Computed values

## otherwise clean Si(001)-(2×1) surface, reaction GeH3* → GeH2* + H* (decomposition of an adsorbed fragment; the group's H moves to a surface Si atom that is bonded to its site, and its Ge atom bonds to a surface Si atom that is bonded to its site) at neighbouring atoms of two dimers in one row (Si-GeH3 and Si-H), 2.36 nm² cell
r2SCAN+rVV10 results
remark: this method missed its lab check on barriers; a state with two lone dangling bonds may have a lower, spin-polarized form; the path was followed in a higher electronic state
activation barrier: 0.48 eV
reverse barrier: 0.79 eV

## hydroxylated (101) face of α-cristobalite (SiO2) bearing 4.9 Q³ silanols per nm², etch step (*O)3SiCl + HF(g) + H2O(g) → (*O)2SiClF + *OH + H2O(g) (HF breaking the Si-O back bond, with H2O as the proton's relay), 1.63 nm² cell
rev-vdW-DF2//r2SCAN+rVV10 results
remark: r2SCAN+rVV10 missed its lab check on barriers; a higher saddle may lie on the way; a lower path may exist
activation barrier (from the adsorbed state): 1.58 eV
transition-state energy (relative to the separated reactants): 0.26 eV
reverse barrier (from the adsorbed products): 0.42 eV